Simulation summary

Crystal & Case & Method & Remark & E(+7/+5) − E$_{V}$, with E$_{V}$ of amorphous InGa$_{3}$Zn$_{2}$O$_{8}$ [eV] \\
\hline
C_O + H near the interface of amorphous HfO$_{2}$ on amorphous InGa$_{3}$Zn$_{2}$O$_{8}$ & in the amorphous InGa$_{3}$Zn$_{2}$O$_{8}$, 6.8 Å away from interface 2 & TASK & one site in one model; a metastable level in HSE06; the glass itself may hold the carrier; the passivant doesn't stay bonded at the defect; includes a wider rearrangement of the stack; an unsure charge correction; its depth differs with its charge; the same calculation in HSE06 missed its lab check & 2.00 \\